First-principles data

According to rev-vdW-DF2, the step Si₂H₆* + Cl* → SiH₃SiH₂* + HCl* on Si-terminated NbSi₂(10-12) at a pre-existing Cl coverage of 9.1 per nm² (periodic surface cell of 1.53 square nanometres) (remark: the layer has a lower arrangement that the search missed; the barrier may be too high, as the path starts above the reactants' lowest state; the surface itself rearranges; the layer rearranges into a higher form than its reference, and a lower one may exist; the search may have missed a lower arrangement of the layer; may include a further rebuilding of the surface) has a Si-H distance in the transition state (breaking bond) of 1.88 Å, a H-Cl distance in the transition state (forming bond) of 1.57 Å, a magnitude of the transition state's imaginary frequency (rigid slab) of 915 cm-1, a net Bader charge on the adsorbate in the transition state of -0.17 e and a zero-point correction to the forward barrier of -0.12 eV. According to rev-vdW-DF2, the reaction SiH3CH3* → SiH2CH3* + H* on Ni-terminated δ-Ni2Si(100) (axes b < a < c) precovered with 7.6 CH3 per nm² (1.05 nm² cell) (remark: the layer rearranges into a higher form than its reference, and a lower one may exist; the search may have missed a lower arrangement of the layer; getting through the layer probably has a higher barrier) has a Si-H distance in the transition state (breaking bond) of 2.61 Å, a magnitude of the transition state's imaginary frequency (rigid slab) of 271 cm-1, a net Bader charge on the adsorbate in the transition state of -0.10 e and a zero-point correction to the forward barrier of -0.03 eV. At the rev-vdW-DF2 level, the surface reaction SiHCl₃* → SiCl₃* + H* on silicon-terminated CoSi₂(111) precovered with 1.3 iPr-amd/nm² (1.49 nm² cell, iPr-amd: N,N'-diisopropylacetamidinate) shows a Si-H distance in the transition state (breaking bond) of 1.69 Å, a magnitude of the transition state's imaginary frequency (rigid slab) of 586 cm-1, a net Bader charge on the adsorbate in the transition state of -0.41 e and a zero-point correction to the forward barrier of -0.13 eV. According to rev-vdW-DF2, the reaction SiH2I2* → SiHI2* + H* on Si-terminated IrSi(011) (axes b < a < c) precovered with 4.4 PF3 per nm² (periodic surface cell of 1.57 square nanometres) (remark: the barrier may be too low, as DFT didn't follow the whole path) has a Si-H distance in the transition state (breaking bond) of 2.19 Å, a magnitude of the transition state's imaginary frequency (rigid slab) of 48 cm-1, a net Bader charge on the adsorbate in the transition state of -0.38 e and a zero-point correction to the forward barrier of -0.09 eV. At the rev-vdW-DF2 level, the SiHI₂–H bond-breaking step SiH₂I₂* → SiHI₂* + H* on Si-terminated TaSi₂(10-12) with 7.9 CH₃O nm⁻² preadsorbed (periodic surface cell of 1.53 square nanometres) (remark: the layer has a lower arrangement that the search missed; the surface itself rearranges; counts from the reactant's rearranged layer; the top may be too high, as its layer is in a higher form than the reactant's; the search may have missed a lower arrangement of the layer; may include a further rebuilding of the surface) shows a Si-H distance in the transition state (breaking bond) of 2.04 Å, a magnitude of the transition state's imaginary frequency (rigid slab) of 103 cm-1, a net Bader charge on the adsorbate in the transition state of -0.97 e and a zero-point correction to the forward barrier of -0.10 eV. According to rev-vdW-DF2, bond scission in adsorbed SiHF yielding SiF* + H* on the Ni/Si termination of NiSi(010) (Miller indices for b < a < c) has a Si-H distance in the transition state (breaking bond) of 2.50 Å, a magnitude of the transition state's imaginary frequency (rigid slab) of 318 cm-1, a net Bader charge on the adsorbate in the transition state of 0.05 e and a zero-point correction to the forward barrier of -0.07 eV.